Simulation summary

a-HfO₂ with an OH site density of 6.7 sites/nm², reaction [C8H17O3P]H* + HfCp(NMe2)3 → [C8H17O3P]Hf(C5H5)(NMe2)2* + HNMe2 (HfCp(NMe2)3 = (cyclopentadienyl)tris(dimethylamido)hafnium) at a full inhibitor layer of octylphosphonic acid (bound by OctPO3H2 + OH* → PC8H17O3* + H* + H2O; 5.0 per nm²), A = 1.19 nm² per cell by rev-vdW-DF2//r2SCAN+rVV10 (remark: not checked against measurements; from a constrained structure, not a true saddle; one patch of a glass that a learned potential made; the reference layer relaxed to a lower form) → E_TS relative to the separated reactants 7.65 eV, E_a from the adsorbed state 8.22 eV
clean W(110) surface, reaction HfCl4 → HfCl3* + Cl* at a full inhibitor layer of octylphosphonic acid (bound by OctPO3H2 → PC8H18O3* + ½ H2; 5.4 per nm²), A = 1.48 nm² per cell by rev-vdW-DF2//r2SCAN+rVV10 (remark: not checked against measurements; a higher saddle may lie on the way; from a constrained structure, not a true saddle; includes a rearrangement of the surface; the inhibitors move aside, over an unknown barrier) → E_TS relative to the separated reactants 1.95 eV, E_a from the adsorbed state 2.39 eV, shift of the transition-state energy by the inhibitor, inhibited less uninhibited surface, each at its best site 4.57 eV
clean Ru(0001) surface, reaction HfCl4 → HfCl3* + Cl* at a full inhibitor layer of CF3C2H4SH (bound by CF3C2H4SH → C3H4SF3* + ½ H2; 5.7 per nm²), A = 1.57 nm² per cell by optB88-vdW//r2SCAN+rVV10 (remark: not checked against measurements; an inhibitor lifts off the surface, over an unknown barrier; includes a rearrangement of the surface; the inhibitors move aside, over an unknown barrier; the top may be a constrained point on the way into the layer) → E_TS relative to the separated reactants 2.78 eV, shift of the transition-state energy by the inhibitor, inhibited less uninhibited surface, each at its best site 5.02 eV
bare cubic TaN(100), distorted, reaction Mo(C6H6)2 → C12H11Mo* + H* (by C-H scission, on the surface's metal atoms), 1.54 nm² cell by RPBE//r2SCAN+rVV10 (remark: r2SCAN+rVV10 missed its lab check on barriers; a structure isn't fully relaxed; its electronic state is in doubt; the ideal slab's distortion is peculiar to this cell; the saddle may be that of another motion) → E_TS relative to the separated reactants 2.39 eV
clean Mo(110) surface, reaction [C2H5O]* + Ru(tmm)(CO)3 → [C2H5O]Ru(tmm)(CO)2* + CO (Ru(tmm)(CO)3 = tricarbonyl(trimethylenemethane)ruthenium) at a full inhibitor layer of ethanol (bound by EtOH → C2H5O* + ½ H2; 5.9 per nm²), less one molecule per cell,, A = 1.54 nm² per cell by optB88-vdW//r2SCAN+rVV10 (remark: not checked against measurements; a lower path may exist; from a constrained structure, not a true saddle; the reference layer relaxed to a lower form; the top may be a constrained point on the way into the layer) → E_TS relative to the separated reactants 0.58 eV
clean Cu(111) surface, reaction HfCp(NMe2)3 → C11H22HfN3* + H* (by C-H scission; HfCp(NMe2)3 = (cyclopentadienyl)tris(dimethylamido)hafnium) at a full inhibitor layer of thiophene (bound by thiophene → C4H3S* + ½ H2; 4.7 per nm²), A = 1.48 nm² per cell by rev-vdW-DF2//r2SCAN+rVV10 (remark: not checked against measurements) → E_TS relative to the separated reactants 1.52 eV, E_a from the adsorbed state 2.08 eV, shift of the transition-state energy by the inhibitor, inhibited less uninhibited surface, each at its best site 1.87 eV
a-Al₂O₃ with an OH site density of 7.2 sites/nm², reaction O-H* + MoCl5 → O-MoCl4* + HCl at a full inhibitor layer of trimethoxy(phenyl)silane (bound by SiPh(OMe)3 + H* → SiC8H11O2* + CH4O; 1.8 per nm²), A = 1.11 nm² per cell by optB88-vdW//r2SCAN+rVV10 (remark: not checked against measurements; one patch of a glass that a learned potential made; the slab has a lower form) → E_TS relative to the separated reactants 0.14 eV, E_a from the adsorbed state 1.23 eV, shift of the transition-state energy by the inhibitor, inhibited less uninhibited surface, each at its best site 1.37 eV, reaction energy from the separated reactants to the adsorbed products -0.34 eV, energy of the separated products relative to the separated reactants -0.33 eV
amorphous SiO2 with 4.1 OH per nm², reaction O-H* + MoCl5 → O-MoCl4* + HCl at a full inhibitor layer of (dimethylamino)dimethyl(3,3,3-trifluoropropyl)silane (bound by SiMe2(C2H4CF3)(NMe2) + H* → SiC5H10F3* + C2H7N; 2.1 per nm²), less one molecule per cell,, 1.45 nm² cell by HSE06-D3(BJ)//r2SCAN+rVV10 (remark: not checked against measurements; one patch of a glass that a learned potential made; the slab has a lower form) → E_TS relative to the separated reactants -0.09 eV, E_a from the adsorbed state 0.87 eV, shift of the transition-state energy by the inhibitor, inhibited less uninhibited surface, each at its best site 0.41 eV, reaction energy from the separated reactants to the adsorbed products -0.55 eV, energy of the separated products relative to the separated reactants -0.58 eV
amorphous Si₃N₄ film surface with NH₂ and NH site densities of 4.3 and 4.3 nm⁻², respectively, reaction N-H* + Ru(EtCp)2 → N-Ru(EtCp)* + EtCpH (Ru(EtCp)2 = bis(ethylcyclopentadienyl)ruthenium) at a full inhibitor layer of 1,2-ethanedithiol (bound by ethanedithiol + NH2* → C2H5S2* + NH3; 3.4 per nm²), less one molecule per cell,, A = 1.16 nm² per cell by HSE06-D3(BJ)//r2SCAN+rVV10 (remark: not checked against measurements; a lower path may exist; an unconfirmed saddle; its edge-sharing tetrahedra may be unusually reactive; one patch of a glass that a learned potential made; the reference layer relaxed to a lower form; the slab has a lower form) → E_TS relative to the separated reactants 2.14 eV, E_a from the adsorbed state 3.07 eV, shift of the transition-state energy by the inhibitor, inhibited less uninhibited surface, each at its best site 0.46 eV
TiN(111), with a full layer of O in the places of the next N, and H on one O in three, reaction O-H* + HfCl4 → O-HfCl3* + HCl at a full inhibitor layer of 3-hexyne (bound by hexyne + H* → C6H11*; 3.1 per nm²), 1.62 nm² cell by rev-vdW-DF2//r2SCAN+rVV10 (remark: not checked against measurements; from a constrained structure, not a true saddle; the true top may be higher) → E_TS relative to the separated reactants 1.40 eV, E_a from the adsorbed state 1.78 eV, shift of the transition-state energy by the inhibitor, inhibited less uninhibited surface, each at its best site 2.29 eV
amorphous WO3 with 4.1 OH per nm² (a model of tungsten's native oxide), carrying the product of O-H* + MoOCl4 → O-MoOCl3* + HCl, reaction MoOCl3* + H2 → MoHCl3(OH)*, 1.46 nm² cell by r2SCAN+rVV10 (remark: not checked against measurements; one patch of a glass that a learned potential made; the precursor's own reaction is doubtful) → E_TS relative to the separated reactants 1.99 eV, reaction energy from the separated reactants to the adsorbed products 0.57 eV
hydroxylated monoclinic ZrO2(-111), with 4.5 bridging OH per nm², reaction O-H* + MoCl5 → O-MoCl4* + HCl at a full inhibitor layer of butanal (bound by butanal + H* → C4H9O*; 3.0 per nm²), less one molecule per cell,, 1.33 nm² cell by r2SCAN+rVV10 (remark: not checked against measurements) → E_TS relative to the separated reactants -0.98 eV, E_a from the adsorbed state 0.62 eV, shift of the transition-state energy by the inhibitor, inhibited less uninhibited surface, each at its best site 1.11 eV, reaction energy from the separated reactants to the adsorbed products -1.87 eV, energy of the separated products relative to the separated reactants -1.47 eV
clean tetragonal W₂N(001) with a β-Mo₂N-type structure, reaction Ru(EtCp)2 → C14H17Ru* + H* (by C-H scission, with the H going to the surface's N; Ru(EtCp)2 = bis(ethylcyclopentadienyl)ruthenium), A = 1.46 nm² per cell by r2SCAN+rVV10 (remark: this method missed its lab check on barriers; crowded by its periodic images; the slab has a lower form) → E_TS relative to the separated reactants -2.60 eV
disordered RuO₂ layer on Ru(0001), with 3.8 OH per nm² (a model of ruthenium's native oxide), reaction O-H* + Mo(NtBu)2(NMe2)2 → O-Mo(NtBu)2(NMe2)* + HNMe2 (Mo(NtBu)2(NMe2)2 = bis(tert-butylimido)bis(dimethylamido)molybdenum), A = 1.57 nm² per cell by optB88-vdW//r2SCAN+rVV10 (remark: r2SCAN+rVV10 missed its lab check on barriers; a lower path may exist; its electronic state is in doubt; one patch of a glass that a learned potential made) → E_TS relative to the separated reactants -2.38 eV